Simulation summary

In5AlSb6 (Pmm2) by r2SCAN meta-GGA => computed band-gap energy 0.30 eV
L10 MnPt by DFT (PBEsol) => magnetic moment per atom 0.00 μ_B/atom
Zn2SiO4 (I-42m), -0.5% [001] uniaxial strain by MACE-MPA-0 (machine-learned potential) => strain energy per atom 0.053 meV/atom, uniaxial stress (+ tensile, − compressive) -0.264 GPa
Fe2PtPd (P4/mmm), under biaxial strain of +2.4% in the (001) plane by HSE06 hybrid DFT => magnetic moment per atom 1.88 μ_B/atom